According to HSE06, V_O with added N near the a-Al2O3/a-InGa3Zn2O8 interface (depth in a-InGa3Zn2O8 = 0.3 Å, relative to interface 1) (remark: one site in one model; a nearby site is lower; a lower state of another sort isn't counted; includes a wider rearrangement of the stack; this method missed its lab check) has a transition level above valence band of amorphous InGa3Zn2O8 (+4/+3) of 1.40 eV and a transition level above valence band of amorphous InGa3Zn2O8 (+3/+2) of 1.76 eV. At the HISS level, O-vacancy defect near the interface of an amorphous HfO2 film on amorphous InGa3Zn2O8 (depth in a-InGa3Zn2O8 = 0.7 Å, relative to interface 2) (remark: one site in one model; a metastable level in HSE06; the glass itself may hold the carrier; the same calculation in HSE06 missed its lab check) shows a transition level above valence band of amorphous InGa3Zn2O8 (+1/0) of 3.18 eV.